Computed values

NiFeHTeO<sub>6</sub> (space group P2<sub>1</sub>, #4); r2SCAN+U; lead of parallel spins over the best other order -48.6 meV per magnetic atom
Mg<sub>11</sub>Ni<sub>2</sub>Mn<sub>7</sub>Ge<sub>10</sub>O<sub>40</sub> (space group R-3m, #166); r2SCAN+U; lead of parallel spins over the best other order -34.3 meV per magnetic atom
FeTiO<sub>3</sub>F (space group Cc, #9); r2SCAN+U; lead of parallel spins over the best other order -117 meV per magnetic atom
Mn<sub>6</sub>O<sub>6</sub>TeF<sub>6</sub> (space group R-3, #148); DFT-r2SCAN; lead of parallel spins over the best other order -22.4 meV per magnetic atom
Ba<sub>3</sub>IrO<sub>6</sub> (space group R-3, #148); DFT-r2SCAN; lead of parallel spins over the best other order -36 meV per magnetic atom
CaMn<sub>3</sub>O<sub>4</sub> (space group Pmn2<sub>1</sub>, #31); DFT-r2SCAN; lead of parallel spins over the best other order -159 meV per magnetic atom
Cu3Zn2O5 (space group C2); DFT-r2SCAN; lead of parallel spins over the best other order -51 meV per magnetic atom
Mn<sub>2</sub>Pd<sub>3</sub>S<sub>6</sub> (space group R-3m, #166); DFT-r2SCAN; lead of parallel spins over the best other order 127 meV per magnetic atom
CaTiSe<sub>2</sub> (space group R-3m, #166); DFT-r2SCAN; lead of parallel spins over the best other order -66 meV per magnetic atom
Co<sub>4</sub>Ni<sub>4</sub>Pd (space group I4/mmm, #139); DFT-r2SCAN; lead of parallel spins over the best other order 102 meV per magnetic atom
MnIrAs (space group F-43m, #216); DFT-r2SCAN; lead of parallel spins over the best other order 41 meV per magnetic atom
TiTaF7 (space group I4/mmm); r2SCAN+U+rVV10; lead of parallel spins over the best other order -1 meV per magnetic atom